{"formula": "α-cristobalite SiO2(101) with 4.9 single silanols per nm²", "case": "O atom (in C13H17HfO4; bonded to 2 O) of the adsorbed product of the step O-Hf(MeCp)2(OMe)* + O3 → O-Hf(MeCp)(OMe)(MeCpO3)* (earlier: Hf(MeCp)2Me(OMe) binds at O-H and loses Me as CH4), coverage 0.61 per nm²", "xc": "HSE06 ΔSCF on r2SCAN+rVV10 geometries", "remark": "its lab check passed, but had no case like this; the product may have lower forms; less sure, as electrons probably drifted into a level that the hole pulls down", "O 1s binding energy (referenced to the vacuum level of the adsorbate-free surface, calibrated to one measured line) [eV]": 540.36, "O 1s binding energy shift relative to the substrate peak [eV]": 2.41}
{"formula": "hydroxylated monoclinic HfO2(-111), with 2.3 terminal OH and 2.3 bridging OH per nm²", "case": "surface O atom (bonded to 2 H and Hf; donating an H bond to O; 0.2 Å above the adsorbate-free surface's top heavy atom) beside intact adsorbed (3-aminopropyl)triethoxysilane, coverage 0.76 per nm²", "xc": "PBEsol ΔSCF on r2SCAN+rVV10 geometries", "remark": "its lab check passed, but had no case like this; partly dissociated, with a bond stretched by over 18%; a bond of the surface opens", "O 1s binding energy (referenced to the vacuum level of the adsorbate-free surface, calibrated to one measured line) [eV]": 538.82, "O 1s binding energy shift relative to the substrate peak [eV]": 3.47}
{"formula": "hydroxylated α-Al2O3(0001) surface with 15.3 bridging OH groups per nm²", "case": "surface O atom (bonded to H and 2 Al, and to Ru of the adsorbate; donating 2 H bonds to O; level with the adsorbate-free surface's top heavy atom; one of 2 alike) beside the adsorbed product of the step O-H* + RuCp2 → O-Ru(C5H5)* + CpH, coverage = 0.73/nm2", "xc": "PBEsol ΔSCF on r2SCAN+rVV10 geometries", "remark": "its lab check passed, but had no case like this; the product may have lower forms", "O 1s binding energy (referenced to the vacuum level of the adsorbate-free surface, calibrated to one measured line) [eV]": 535.66, "O 1s binding energy shift relative to the substrate peak [eV]": 1.32}